First-principles data

compound, case, theory, remark, result
Tb-doped antipolar orthorhombic Pbca HfO₂ with 12.5% Tb on the cation sites and 3.12% charge-compensating O vacancies on the O sites, "zero stress, one Hf₂₈Tb₄O₆₂ special quasirandom structure (SQS)", r²SCAN+rVV10, not checked against measurements, energy relative to the polar Pca21 phase -4.3 meV per formula unit
InP, "sodium dopant on an indium site, charge -1, spin 1/2, about C3v symmetry, nucleus: P with 3 In at 2.50 to 2.51 Å and 1 Na at 2.66 Å, 4.55 Å from the atom with the most spin, mean of 3 alike", PBEsol on HSE06 geometries, the isotropic part lacks core polarization; in a test radical the isotropic part was over 25% off the all-electron value, isotropic ³¹P hyperfine coupling a 10.3 MHz; axial ³¹P hyperfine coupling b (A∥ = a + 2b) 9.39 MHz
clean NiSi(010) slab (Miller indices referred to the Pnma cell with b shortest), "C atom (bonded to O and Ni, and to Ni of the surface; one of 2 alike) of intact adsorbed Ni(CO)4, θ = 0.89 nm⁻²", r²SCAN on r²SCAN+rVV10 geometries, "the thin slab distorts; the surface is metastable, as it has a lower form; partly dissociated, with a bond stretched by over 18%; at best metastable, as a reacted form is lower", "Bader charge of C (ground state) 0.85 e; Bader charge of C (with the core hole, counting its charge) 0.18 e; adsorbate's gain of Bader electrons with the core hole (which overstates the charge transfer) 1.05"
quartz-type GeO₂, "aluminum dopant on a germanium site next to a silicon dopant on a germanium site, charge +1, spin 1, about C1 symmetry, nucleus: Si with 4 O at 1.60 to 1.70 Å, part of the defect, 4.53 Å from the atom with the most spin", HSE06 hybrid DFT, -, net spin on the atom (in its Voronoi cell) -0.015 electrons; net s spin on the atom (in its PAW sphere) -0.004 electrons; net p spin on the atom (in its PAW sphere) -0.010 electrons; net d spin on the atom (in its PAW sphere) -0.004 electrons
amorphous indium-gallium oxide (2:1 In:Ga), "O atom (bonded to 2 In and 1 Ga at 1.92 to 2.18 Å), melt-quench model no. 4, without defects", LAK on r²SCAN geometries, such values missed their lab check; a learned potential made the glass, quadrupole coupling C_Q of ¹⁷O 4.43 MHz
GaAs, "oxygen dopant on an arsenic site next to interstitial hydrogen, charge 0, C3v symmetry, atom: the defect's O, with 3 Ga and 1 H as neighbours", r2SCAN meta-GGA, the cell may be too small, "single-atom (Einstein) wavenumber (stiffest axis, with all other atoms held) 403 cm-1; single-atom (Einstein) wavenumber (middle axis, with all other atoms held) 403 cm-1; single-atom (Einstein) wavenumber (softest axis, with all other atoms held) 280 cm-1"
the reaction WOF4* + Si* → WOF3* + SiF* on Si-terminated tetragonal WSi2(112) precovered with 12.9 O per nm², 1.24 nm² cell, RPBE//rev-vdW-DF2, "the surface itself rearranges; the layer rearranges into a higher form than its reference, and a lower one may exist; the barrier may be too high, as the path starts above the reactants' lowest state; may include a further rebuilding of the surface", reverse activation barrier from the separately adsorbed products 1.83 eV
Al(N(CH₃)₂)2(acac)* → Al(N(CH₃)₂)(acac)* + N(CH₃)₂* on the Al/Ru-terminated RuAl(110) surface, acac: acetylacetonate, RPBE//rev-vdW-DF2, "the reactant is unbound in this method, so this means little", activation barrier from the adsorbed reactant 0.88 eV